Re2ScC2 (space group P-3m1) by r2SCAN meta-GGA => density ρ 12.76 g/cc, decomposition energy (negative if stable) 15 meV/atom, crystal binding energy relative to isolated atoms 7.16 eV atom⁻¹, N(E_F) 0.15 per eV per atom
NaVF3 (space group Pnma) by r2SCAN+U => shear modulus 31 GPa, Young's modulus E 82 GPa
Cs2NiF6 (space group Fm-3m) by r2SCAN+U => density ρ 4.14 g/cc, decomposition energy (negative if stable) -108 meV/atom
BaGeO2 (space group P-1) by r2SCAN meta-GGA => enthalpy of formation -2.29 eV atom⁻¹
Be4Ba4Si19 (space group P-43n) by r2SCAN meta-GGA => density ρ 3.47 g/cc, decomposition energy (negative if stable) 32 meV/atom, crystal binding energy relative to isolated atoms 4.33 eV atom⁻¹
Sr3As4O12I2 (space group P-3) by HSE06 hybrid DFT => calculated bandgap energy 3.84 eV
Mn2Y2O5 (space group Pnnm) by r2SCAN+U => volume per atom 13.7 Å³ per atom
Pd2Ni (space group P-3m1) by r2SCAN+rVV10 => enthalpy of formation -0.01 eV atom⁻¹